With r²SCAN+rVV10, we obtain for the reaction Zr* + 4 F* + 2 pyridine(g) → ZrF4(py)2(g) (py = pyridine) at the added Zr atom (originally bonded to 6 F) on β-ZrF4(100) with one added ZrF4 unit (1.54 nm² cell) (remark: not checked against measurements) an overall reaction energy, normalised to the number of atoms removed of -0.12 eV.

Calculations on the reaction Al* + 3 F* + 2 HI(g) → Al vacancy + AlFI2(g) + 2 HF(g) at a top Al atom (originally bonded to 2 O and 2 F) on amorphous Al2O3 (7.2 F nm⁻²) (surface area of 1.11 nm² per cell) with rev-vdW-DF2//r²SCAN+rVV10 (remark: r2SCAN+rVV10 missed its lab check on which materials etch; one patch of a glass that a learned potential made; the surface is metastable, as it has a lower form) yield an overall reaction energy, normalised to the number of atoms removed of 3.45 eV.

Calculations on the reaction Al* + 3 F* + 3 H2(g) → Al vacancy + AlH3(g) + 3 HF(g) at a top Al atom (originally bonded to 5 F) on α-AlF3(11-20) (surface area of 1.39 nm² per cell) with ωB97M-V//r²SCAN+rVV10 (remark: r2SCAN+rVV10 missed its lab check on which materials etch) yield an overall reaction energy, normalised to the number of atoms removed of 9.11 eV.